SnSi4C7 in No. 38, on the lattice of GeSi4C7 / LDA / calculated electronic band gap: 0.00 eV